DFT results

compound, space group, case, theory, remark, E_form [eV]
ordered In0.5Ga0.25Al0.25P, "Pc, no. 7", "neutral phosphorus vacancy (VP) (next to 1 Al, 2 Ga and 1 In), 32-atom cell, from the pure elements", GGA-PBEsol, doubtful, 3.05
AlPtRh2, "I-4m2, no. 119", "neutral aluminum on the platinum site (AlPt), 32-atom cell, from the pure elements", r2SCAN meta-GGA, -, -1.12
La3Ni8Sc, "Cm, no. 8", "neutral lanthanum vacancy (VLa) (next to 4 La and 12 Ni), 36-atom cell, from the pure elements", GGA-PBEsol, -, 0.17
NiRhScZn, "F-43m, no. 216", "neutral rhodium on the scandium site (RhSc), 32-atom cell, from the pure elements", DFT-LDA, doubtful: it includes the strain energy of another functional's geometry, 2.41
ordered Ga0.875Al0.125P0.5As0.5, "R3m, no. 160", "neutral arsenic vacancy (VAs) (site 1 of 4), 48-atom cell, from the pure elements", SCAN+rVV10, doubtful: it includes the strain energy of another functional's geometry, 3.50
Al5As5GaSb, "P3m1, no. 156", "neutral arsenic on the aluminum site (AsAl) (site 1 of 5), 48-atom cell, from the pure elements", GGA-PBEsol, -, 2.04
Ga2RaSe6Si, "P1, no. 1", "neutral copper interstitial (Cu_i), 30-atom cell, from the pure elements", GGA-PBEsol, -, 1.84
Au7BaPd5, "C2, no. 5", "neutral gold vacancy (VAu) (next to 8 Au, 1 Ba and 5 Pd), 26-atom cell, from the pure elements", HSE06 hybrid DFT, doubtful: it includes the strain energy of another functional's geometry, 0.85
AsPt5Tl, "P4/mmm, no. 123", "neutral platinum vacancy (VPt) (12-fold site), 28-atom cell, from the pure elements", r2SCAN meta-GGA, -, 0.20
Cr2Si3Ti3, "P63/mcm, no. 193", "neutral silicon vacancy (VSi), 32-atom cell, from the pure elements", r2SCAN+rVV10, -, 3.66
Ge2La2Sn, "P4/mbm, no. 127", "neutral tin vacancy (VSn), 30-atom cell, from the pure elements", r2SCAN+D3(BJ)-ATM, doubtful: it includes the strain energy of another functional's geometry, 1.08
InSn3Ti12, "Pmmm, no. 47", "neutral titanium vacancy (VTi) (site 3 of 5), 32-atom cell, from the pure elements", SCAN+rVV10, doubtful: it includes the strain energy of another functional's geometry, 2.01
ordered Sc0.125In0.75Al0.125N, "C2/m, no. 12", "neutral indium vacancy (VIn) (site 1 of 3), 32-atom cell, from the pure elements", r2SCAN meta-GGA, -, 5.11
ZrTi3V2Si6, Pm, "neutral Zr-on-Ti antisite (next to 8 Si, 2 Ti and 2 Zr), 24-atom cell, from the pure elements", GGA-PBEsol, -, 0.13
In5Te8Zn, "C2, no. 5", "neutral fluorine interstitial (F_i), 28-atom cell, from the pure elements", HSE06 hybrid DFT, doubtful: it includes the strain energy of another functional's geometry, -3.91
C5Ta2W3, "P-6m2, no. 187", "neutral tantalum vacancy (VTa), 40-atom cell, from the pure elements", r2SCAN meta-GGA, -, 4.42